Calculated properties

Formula  Case  Method  Remark  Quadrupole coupling C_Q of ¹¹⁵In [MHz]
a-InZnO (In:Zn = 5:1)  In atom (bonded to 6 O; 2.99 Å from the defect) at interstitial H (charge -1; as a hydroxyl; nearest metals Zn at 2.5 Å, In at 2.6 Å, In at 2.9 Å, In at 2.9 Å and In at 3.0 Å)  LAK on r²SCAN geometries  such values missed their lab check, which had only other elements; a learned potential made the glass; it may ionize in a larger cell; metals trap two of the electrons, and in HSE06 such forms are almost never as stable as charge +1  -232
a-InZnO (In:Zn = 2:1)  In atom (bonded to 5 O; to 6 O without the defect; 2.20 Å from the defect) at an O vacancy (charge 0; the missing O was bonded to 3 In and 1 Zn; nearest metals In at 1.7 Å, In at 2.2 Å, Zn at 2.3 Å, In at 2.7 Å and Zn at 3.4 Å)  HSE06 on r²SCAN geometries  such values missed their lab check, which had only other elements; a learned potential made the glass; it may ionize in a larger cell  178